DFT results

At the TASK on r2SCAN geometries level, heavily silicon-doped ZnO (P63mc, 6.25% of the zinc replaced, 2.6×10²¹ dopant atoms/cm³) (periodic neutral impurities, r2SCAN lattice of the undoped host, spin-orbit coupling neglected) (remark: not checked against measurements) shows a number of conduction electrons per impurity atom of 2.
At the LAK on r2SCAN geometries level, Si₃Ge (space group P-4m2) in which As replaces 6.25% of the Ge atoms (7.5×10²⁰ cm⁻³) (chemically ordered alloy, periodic neutral impurities, r2SCAN lattice of the undoped host, spin-orbit coupling neglected) (remark: not checked against measurements) shows a number of conduction electrons per impurity atom of 1.
At the r2SCAN level, heavily lanthanum-doped ZnO (P63mc, 6.25% of the zinc replaced, 2.6×10²¹ dopant atoms/cm³) (periodic neutral impurities, r2SCAN lattice of the undoped host, spin-orbit coupling neglected) (remark: not checked against measurements) shows a number of conduction electrons per impurity atom of 1.
At the r2SCAN level, bismuth-doped 3C-SiC (F-43m) with [Bi_Si] = 4.5×10²⁰ cm⁻³ (0.926% of that sublattice) (periodic neutral impurities, r2SCAN lattice of the undoped host, spin-orbit coupling neglected) (remark: not checked against measurements) shows a number of conduction electrons per impurity atom of 1.
At the LAK on r2SCAN geometries level, phosphorus-doped 3C-SiC (F-43m) with [P_C] = 7.6×10²⁰ cm⁻³ (1.56% of that sublattice) (periodic neutral impurities, r2SCAN lattice of the undoped host, spin-orbit coupling neglected) (remark: not checked against measurements) shows a number of conduction electrons per impurity atom of 1.
According to LAK on r2SCAN geometries, β-Ga₂O₃ (C2/m) containing Sn_Ga defects at 9.5×10²⁰ cm⁻³ (2.5% of all Ga sites) (uncharged dopants in a regular array, each next to 6 oxygen atoms, r2SCAN lattice as before doping, SOC ignored) (remark: not checked against measurements) has a number of conduction electrons per impurity atom of 1.
According to r2SCAN, phosphorus-doped 3C-SiC (F-43m) with [P_Si] = 4.5×10²⁰ cm⁻³ (0.926% of that sublattice) (periodic neutral impurities, r2SCAN lattice of the undoped host, spin-orbit coupling neglected) (remark: not checked against measurements) has a number of conduction electrons per impurity atom of 1.
At the r2SCAN level, Si-doped InP (F-43m, 6.25% of In sites substituted, 1.2×10²¹ cm⁻³) (ordered doping with neutral centers, lattice parameters constrained to undoped r2SCAN+rVV10 values, excluding spin-orbit coupling) (remark: not checked against measurements) shows a number of conduction electrons per impurity atom of 1.
At the LAK on r2SCAN geometries level, Ge-doped ZnO (P63mc, 1.39% of Zn sites substituted, 5.9×10²⁰ cm⁻³) (periodic neutral impurities, r2SCAN lattice of the undoped host, spin-orbit coupling neglected) (remark: not checked against measurements) shows a number of conduction electrons per impurity atom of 2.
At the TASK on r2SCAN geometries level, Ge (Fd-3m) with Te on 1.56% of the Ge sites (6.8×10²⁰ cm⁻³) (periodic array of neutral dopants, at the undoped r2SCAN lattice, no spin-orbit coupling, conduction band edge taken at L) (remark: not checked against measurements) shows a number of conduction electrons per impurity atom of 2.
According to r2SCAN, Ti-doped InGaZnO₄ (R3m, 6.25% of Ga sites, 7.7×10²⁰ cm⁻³) (Ga/Zn layer-ordered crystal, periodic neutral dopants, pristine r2SCAN cell, no SOC) (remark: not checked against measurements; one dopant per cell can't show mixed charge states) has a number of conduction electrons per impurity atom of 1.
At the r2SCAN level, Sn-doped InGaZnO₄ (R3m, 4% of In sites, 4.9×10²⁰ cm⁻³) (Ga/Zn layer-ordered crystal, periodic neutral dopants, pristine r2SCAN cell, no SOC) (remark: not checked against measurements) shows a number of conduction electrons per impurity atom of 1.